crystal & case & functional & remark & result \\
\hline
reaction HCl* → Cl* + H* on Al-terminated θ-CuAl2(001) precovered with 9.6 Cl per nm² & 1.46 nm² cell & harmonic transition-state theory on optB88-vdW//rev-vdW-DF2 & the same calculation in rev-vdW-DF2 missed its lab check on clean surfaces' barriers; the surface itself rearranges; the layer has a lower arrangement that the search missed; may include a further rebuilding of the surface & log10 k_fwd (s⁻¹) at 200 °C 6.3; log10 k_fwd (s⁻¹) at 300 °C 7.3; log10 k_fwd (s⁻¹) at 400 °C 8.0 \\
elementary step H2O* + * → OH* + H* on Rh(211) & - & harmonic transition-state theory on RPBE//rev-vdW-DF2 & - & log10 k_fwd (s⁻¹) at 200 °C 4.8; log10 k_fwd (s⁻¹) at 300 °C 6.1; log10 k_fwd (s⁻¹) at 400 °C 6.9; log10(k_rev/s⁻¹) at 300 °C, per site at unit coverages 2.9; log10 of the reactive sticking coefficient at 300 °C -7.0 \\
the reaction MoO(NH2)Cl4* → MoO(NH)Cl4* + H* on Mo/N-terminated β-Mo2N(001) & - & harmonic transition-state theory on r2SCAN+rVV10//rev-vdW-DF2 & the same calculation in rev-vdW-DF2 missed its lab check on barriers; may include the slab's own magnetism & log10 k_fwd (s⁻¹) at 200 °C -1.0; log10 k_fwd (s⁻¹) at 300 °C 1.5; log10 k_fwd (s⁻¹) at 400 °C 3.2 \\
the reaction Mo(N(CH3)2)4* + H* → Mo(N(CH3)2)3* + HN(CH3)2* on Mo(321) & - & harmonic transition-state theory on RPBE//rev-vdW-DF2 & the barrier may be far too high, as the path may not begin at the reactant's lowest pose; only an estimate, as no saddle converged; further bonds break past the saddle & log10 of the forward rate constant in s⁻¹ at 200 °C, per site at unit coverages 3.6; log10 of the forward rate constant in s⁻¹ at 300 °C, per site at unit coverages 5.1; log10 of the forward rate constant in s⁻¹ at 400 °C, per site at unit coverages 6.3; log10(k_rev/s⁻¹) at 300 °C, per site at unit coverages -5.8 \\
reaction Ru(chd)(CO)* → Ru(chd)* + CO* on Ru(10-11) & chd: 1,3-cyclohexadiene & harmonic transition-state theory on RPBE//rev-vdW-DF2 & the barrier may be far too high, as the path may not begin at the reactant's lowest pose & log10 k_fwd (s⁻¹) at 200 °C 11.2; log10 k_fwd (s⁻¹) at 300 °C 11.7; log10 k_fwd (s⁻¹) at 400 °C 12.1; log10(k_rev/s⁻¹) at 300 °C, per site at unit coverages 10.2 \\
CH3NCCH(ads) → CH3N(ads) + CHC(ads) on RuAl(100) with Al termination & - & harmonic transition-state theory on optB88-vdW//rev-vdW-DF2 & the same calculation in rev-vdW-DF2 missed its lab check on barriers & log10 k_fwd (s⁻¹) at 200 °C 1.7; log10 k_fwd (s⁻¹) at 300 °C 3.7; log10 k_fwd (s⁻¹) at 400 °C 5.2; log10(k_rev/s⁻¹) at 300 °C, per site at unit coverages 7.4 \\
the reaction WOCl3* → WCl3* + O* on Si-terminated tetragonal WSi2(112) & - & harmonic transition-state theory on rev-vdW-DF2 & this method missed its lab check on barriers; the surface itself rearranges; the saddle has no imaginary mode on a rigid slab; further bonds break past the saddle & log10 k_fwd (s⁻¹) at 200 °C 11.0; log10 k_fwd (s⁻¹) at 300 °C 11.3; log10 k_fwd (s⁻¹) at 400 °C 11.6; log10(k_rev/s⁻¹) at 300 °C, per site at unit coverages 1.9 \\
elementary step SiClCH3* + * → SiCH3* + Cl* on Ir(111) & - & harmonic transition-state theory on r2SCAN+rVV10//rev-vdW-DF2 & the same calculation in rev-vdW-DF2 missed its lab check on barriers & log10 k_fwd (s⁻¹) at 200 °C 11.3; log10 k_fwd (s⁻¹) at 300 °C 11.6; log10 k_fwd (s⁻¹) at 400 °C 11.8; log10(k_rev/s⁻¹) at 300 °C, per site at unit coverages 8.4 \\